{"formula": "fragmentation of gaseous Co(CO)(NO) into Co(CO) and NO⁻ upon electron capture", "xc": "CCSD(T)//ωB97X-D3(BJ)", "remark": "not checked against measurements; some of this molecule's thresholds have a large triples correction", "thermochemical threshold energy at 0 K [eV]": 2.06}
{"formula": "the gas-phase dissociative ionization e⁻ + GeMe(OMe)2 → GeMe(OMe)⁺ + OCH3 + 2 e⁻", "xc": "PBE0-D3(BJ)//ωB97X-D3(BJ)", "remark": "not checked against measurements", "thermochemical threshold energy at 0 K [eV]": 10.20}
{"formula": "process MoBr(g) + e⁻ → Mo(g) + Br⁺(g) + 2e⁻", "xc": "B2GP-PLYP-D3(BJ)//ωB97X-D3(BJ)", "remark": "not checked against measurements; includes a large, rough spin-orbit shift", "thermochemical threshold energy at 0 K [eV]": 14.99}
{"formula": "gas-phase electron-impact dissociative ionization SeO2(OH) + e⁻ → OH⁺ + SeO2 + 2e⁻", "xc": "B2GP-PLYP-D3(BJ)//ωB97X-D3(BJ)", "remark": "not checked against measurements", "thermochemical threshold energy at 0 K [eV]": 13.77}
{"formula": "gas-phase dissociative electron attachment e⁻ + SH(NEt2) → S(NEt2) + H⁻", "xc": "r2SCAN-D4//ωB97X-D3(BJ)", "remark": "not checked against measurements", "thermochemical threshold energy at 0 K [eV]": 2.07}
{"formula": "the gas-phase ion-pair formation e⁻ + CHFClI → CHFCl⁺ + I⁻ + e⁻", "xc": "B2GP-PLYP-D3(BJ)//ωB97X-D3(BJ)", "remark": "not checked against measurements", "thermochemical threshold energy at 0 K [eV]": 7.50}
{"formula": "dissociative electron attachment to gas-phase MoH(CO)3 producing MoH(CO)2⁻ and CO", "xc": "PBE0-D3(BJ)//ωB97X-D3(BJ)", "remark": "not checked against measurements; a ground state's spin is unsure", "thermochemical threshold energy at 0 K [eV]": 0.04}
{"formula": "gas-phase ion-pair formation e⁻ + ZnMe2(SMe2) → ZnMe(SMe2)⁺ + CH3⁻ + e⁻", "xc": "r2SCAN-D4//ωB97X-D3(BJ)", "remark": "not checked against measurements", "thermochemical threshold energy at 0 K [eV]": 8.08}
{"formula": "the gas-phase dissociative electron attachment e⁻ + BCl2(NH2) → BCl2 + NH2⁻", "xc": "ωB97M-V//ωB97X-D3(BJ)", "remark": "not checked against measurements", "thermochemical threshold energy at 0 K [eV]": 5.20}
{"formula": "process BOF2(g) + e⁻ → BF2(g) + O⁺(g) + 2e⁻", "xc": "ωB97M-V//ωB97X-D3(BJ)", "remark": "not checked against measurements; unsure, as CCSD(T) disagrees", "thermochemical threshold energy at 0 K [eV]": 19.57}
{"formula": "gas-phase dissociative ionization e⁻ + Hf(CF3)(OMe)3 → Hf(CF3)(OMe)2 + OCH3⁺ (rearranged) + 2 e⁻", "xc": "ωB97M-V//ωB97X-D3(BJ)", "remark": "not checked against measurements", "thermochemical threshold energy at 0 K [eV]": 12.61}
{"formula": "gas-phase dissociative electron attachment e⁻ + GaMe2(CH2Ph) → GaMe(CH2Ph) + CH3⁻", "xc": "B2GP-PLYP-D3(BJ)//ωB97X-D3(BJ)", "remark": "not checked against measurements", "thermochemical threshold energy at 0 K [eV]": 3.19}
{"formula": "gas-phase dissociative electron attachment e⁻ + HMe-amd → Me-amd + H⁻", "case": "parent molecule: N,N'-dimethylacetamidine", "xc": "PBE0-D3(BJ)//ωB97X-D3(BJ)", "remark": "not checked against measurements", "thermochemical threshold energy at 0 K [eV]": 3.30}
{"formula": "the gas-phase dissociative electron attachment e⁻ + Sn(nBu)Cl2 → SnCl2 + nBu⁻", "xc": "r2SCAN-D4//ωB97X-D3(BJ)", "remark": "not checked against measurements", "thermochemical threshold energy at 0 K [eV]": 1.02}
{"formula": "reaction GaH2(PH3)(g) + e⁻ → GaH(PH3)⁺(g) + H⁻(g) + e⁻", "xc": "B2GP-PLYP-D3(BJ)//ωB97X-D3(BJ)", "remark": "not checked against measurements", "thermochemical threshold energy at 0 K [eV]": 8.58}
{"formula": "gas-phase electron-impact dissociative ionization GeH(CF3) + e⁻ → CF3⁺ + GeH + 2e⁻", "xc": "CCSD(T)//ωB97X-D3(BJ)", "remark": "not checked against measurements", "thermochemical threshold energy at 0 K [eV]": 11.74}
{"formula": "reaction VO(OH)2(g) + e⁻ → V(OH)2⁺(g) + O⁻(g) + e⁻", "xc": "r2SCAN-D4//ωB97X-D3(BJ)", "remark": "not checked against measurements", "thermochemical threshold energy at 0 K [eV]": 12.67}
{"formula": "gas-phase ion-pair formation e⁻ + In(OMe)2 → In(OMe)⁺ + OCH3⁻ + e⁻", "xc": "r2SCAN-D4//ωB97X-D3(BJ)", "remark": "not checked against measurements", "thermochemical threshold energy at 0 K [eV]": 8.04}
{"formula": "the gas-phase ion-pair formation e⁻ + Ti(NCO)(OMe)3 → Ti(NCO)(OMe)2⁺ + OCH3⁻ + e⁻", "xc": "ωB97M-V//ωB97X-D3(BJ)", "remark": "not checked against measurements", "thermochemical threshold energy at 0 K [eV]": 9.76}
{"formula": "neutral loss of OH on electron ionization of gaseous GeCl2(OH) (products: GeCl2⁺ + OH + 2 e⁻)", "xc": "PBE0-D3(BJ)//ωB97X-D3(BJ)", "remark": "not checked against measurements", "thermochemical threshold energy at 0 K [eV]": 12.22}
{"formula": "the gas-phase dissociative electron attachment e⁻ + GeCl(OMe) → GeCl⁻ + OCH3", "xc": "r2SCAN-D4//ωB97X-D3(BJ)", "remark": "not checked against measurements", "thermochemical threshold energy at 0 K [eV]": 2.37}
{"formula": "gas-phase ion-pair formation e⁻ + OiPr → Me2CO⁺ + H⁻ + e⁻", "case": "parent molecule: isopropoxyl radical", "xc": "ωB97M-V//ωB97X-D3(BJ)", "remark": "not checked against measurements", "thermochemical threshold energy at 0 K [eV]": 9.24}
{"formula": "gas-phase dissociative electron attachment e⁻ + GaMe2(OCH2CF3) → GaMe(OCH2CF3)⁻ + CH3", "xc": "ωB97M-V//ωB97X-D3(BJ)", "remark": "not checked against measurements", "thermochemical threshold energy at 0 K [eV]": 1.37}
{"formula": "gas-phase electron-impact dissociative ionization YO(OH) + e⁻ → OH⁺ + YO + 2e⁻", "xc": "ωB97M-V//ωB97X-D3(BJ)", "remark": "not checked against measurements", "thermochemical threshold energy at 0 K [eV]": 17.64}
{"formula": "gas-phase dissociative electron attachment e⁻ + Zr(MeCp) → Zr⁻ + MeCp", "xc": "r2SCAN-D4//ωB97X-D3(BJ)", "remark": "not checked against measurements; a ground state's spin is unsure; an atom's spin-orbit lowering may be too small", "thermochemical threshold energy at 0 K [eV]": 3.52}
{"formula": "process ZnF(OH)(g) + e⁻ → Zn(OH)(g) + F⁺(g) + 2e⁻", "xc": "CCSD(T)//ωB97X-D3(BJ)", "remark": "not checked against measurements", "thermochemical threshold energy at 0 K [eV]": 22.70}
{"formula": "gas-phase dissociative ionization e⁻ + RuCpMe(CO) → RuMe(CO)⁺ + Cp + 2 e⁻", "xc": "r2SCAN-D4//ωB97X-D3(BJ)", "remark": "not checked against measurements", "thermochemical threshold energy at 0 K [eV]": 11.18}
{"formula": "gas-phase DEA reaction e⁻ + CdBr → Cd + Br⁻", "xc": "r2SCAN-D4//ωB97X-D3(BJ)", "remark": "not checked against measurements", "thermochemical threshold energy at 0 K [eV]": -1.61}
{"formula": "the gas-phase dissociative ionization e⁻ + GaBr3(NHMe2) → GaBr2(NHMe2) + Br⁺ + 2 e⁻", "xc": "r2SCAN-D4//ωB97X-D3(BJ)", "remark": "not checked against measurements", "thermochemical threshold energy at 0 K [eV]": 15.65}
{"formula": "process RhF6(g) + e⁻ → RhF5(g) + F⁺(g) + 2e⁻", "xc": "ωB97M-V//ωB97X-D3(BJ)", "remark": "not checked against measurements; far from the other functionals", "thermochemical threshold energy at 0 K [eV]": 19.03}
{"formula": "gas-phase dissociative ionization e⁻ + AlH(vinyl) → AlH⁺ + C2H3 + 2 e⁻", "xc": "ωB97M-V//ωB97X-D3(BJ)", "remark": "not checked against measurements", "thermochemical threshold energy at 0 K [eV]": 10.40}
{"formula": "gas-phase dissociative ionization e⁻ + Cu(OH)(Me-amd) → Cu(OH)⁺ + Me-amd + 2 e⁻", "case": "Me-amd: N,N'-dimethylacetamidinato", "xc": "r2SCAN-D4//ωB97X-D3(BJ)", "remark": "not checked against measurements", "thermochemical threshold energy at 0 K [eV]": 12.08}